Computed values

TiMoC₂ [R3̄m, rhombohedral], neutral Vac_C, 28-atom host supercell, chemical potentials taken from the elemental phases by RPBE (remark: doubtful: it includes the strain energy of another functional's geometry) → defect formation energy -0.34 eV
L12 LuPd₃, neutral Pd_Lu, supercell of 32 atoms by r²SCAN → average outward relaxation of the first-neighbor shell around the defect -0.049 Å, largest atomic shift in the host crystal 0.049 Å
ZrV₂H₄ [I4₁/a, tetragonal] by BLYP → DOS within ~0.4 eV of E_F 0.542 states/eV per atom
Mg3ZnS4 [R-3m], (11-20) surface, 9.1 Å film by PBEsol+D3 → electron affinity 3.60 eV
Li₄Zn₄AsP₃ [P4̄3m, cubic] by MACE-MPA-0 (machine-learned potential) → Voigt–Reuss–Hill shear modulus 41.76 GPa, modulus of elasticity (Hill average) 104.2 GPa, maximum zone-centre phonon frequency ω_max of the modelled cell 354.8 1/cm, enthalpy of mixing ΔH_mix from the F4̄3m end members LiZnP and LiZnAs 1.455 meV/atom, Voigt-Reuss-Hill Poisson ratio ν_VRH 0.248, longitudinal acoustic velocity (polycrystalline average) 5.672 km s⁻¹
In₂GaAlP₄ [P3m1, trigonal], neutral Gaᵢ, 32-atom host supercell, chemical potentials taken from the elemental phases by PET-OMat-S (machine-learned potential) → defect formation energy 1.98 eV
KCl, (110) film, about 8 Å thick, with Na for the outermost K by r²SCAN (remark: doubtful: the cell isn't fully relaxed) → electron affinity 2.10 eV
Sn₃SSe₅, sheet by GGA-PBEsol (remark: doubtful) → electron affinity 5.20 eV
(110)-oriented MnPd₂Li surface [Fm3̄m, cubic], 6.4-Å-thick slab by r²SCAN → spin polarization near the Fermi level 9.78 %, largest local spin magnetic moment μ_spin 4.176 μ_B
TaNb2CN2 [Imm2], (010) surface, 8.8 Å film by PET-OMat-S (machine-learned potential) → surface energy 1.12 J m-2
In₃GaTe₂Se₂ [Cm, monoclinic], sheet, 1-layer by PBE+D3(BJ) → formation enthalpy -0.30 eV/atom
NaSrAs [P6̄2m, hexagonal], Te_As (next to 6 Na and 3 Sr), 1 of 9 replaced by GGA-PBEsol → substitution energy E_sub 0.25 eV
(112̄0)-oriented Zn₂SSe surface [P3m1, trigonal], 5.8-Å-thick slab by HSE06@PBE → calculated band gap E_g 3.61 eV
(010)-oriented Ti₄CN₃ surface [C2/m, monoclinic], 7.5-Å-thick slab by r²SCAN → E_vac − E_F 3.24 eV
(112̄0)-oriented CaZnO₂ surface [R3̄m, rhombohedral], 4.8-Å-thick slab by r²SCAN → mean nearest-neighbor separation 2.115 Å, separation of the film's two opposite outermost atomic planes 3.383 Å, shortest interatomic distance d_min 1.963 Å
CoNi3Si8 [Pm-3m], neutral Co interstitial, 24-atom cell by GGA-PBE → largest atomic shift in the host crystal 2.708 Å